We ran PBE0-D3(BJ)/SMD//B3LYP-D4 on the aqueous cleavage of the Ge-O bond of Ge(GeH3)3-OH (a cluster model of germanium) by acid hydrolysis with H3O⁺ (3 further explicit waters, etchant at 1 mol/L, associative path) (remark: this method missed its lab check; the change with temperature is unreliable; the vibrations don't confirm a saddle) and found that its common logarithm of the transition-state theory (TST) rate per bond per second in 1 molar etchant at 80 °C is 6.5 and its common logarithm of the transition-state theory (TST) rate per bond per second in 1 molar etchant at 160 °C is 5.9.
We ran PBE0-D3(BJ)/SMD//B3LYP-D4 on the cleavage of the Si-N bond in SiF₃-N(SiH₃)₂ (a Si3N4 model cluster) by aqueous F⁻ (6 further explicit waters, etchant at 1 mol/L, associative path) (remark: this method missed its lab check; the change with temperature is unreliable; ωB97M-V's Si-N barriers are far below those from measured etch rates) and found that its common logarithm of the transition-state theory (TST) rate per bond per second in 1 molar etchant at 80 °C is 6.4.
When the aqueous GaCl₂(H₂O)-NHGa(OH)₂(H₂O) + HF₂⁻ reaction (Ga–N cleavage, GaN cluster model) (3 further explicit waters, etchant at 1 mol/L, a path on which the metal first binds the new group) is calculated with LC-ωPBE-D3(BJ)/SMD//B3LYP-D4 (remark: this method missed its lab check; the change with temperature is unreliable; the metal has fewer neighbors than in many solids, so may react far more easily than its film; the metal may hold too few waters; ωB97M-V's barriers on metals are below measured ones; forms with a further bridge, which can be much lower, were left out), the common logarithm of the transition-state theory (TST) rate per bond per second in 1 molar etchant at 80 °C is 4.2.
When the aqueous Ti(OH)₃-OTi(OH)₃ + HF₂⁻ reaction (Ti–O cleavage, TiO₂ cluster model) (1 further explicit water, etchant at 1 mol/L, a path on which the metal first binds the new group) is calculated with ωB97M-V/C-PCM//B3LYP-D4 (remark: this method missed its lab check; the change with temperature is unreliable; the metal has fewer neighbors than in many solids, so may react far more easily than its film; the metal may hold too few waters; with so few waters the barrier may be far off; ωB97M-V's barriers on metals are below measured ones; forms with a further bridge, which can be much lower, were left out), the common logarithm of the transition-state theory (TST) rate per bond per second in 1 molar etchant at 80 °C is 4.5.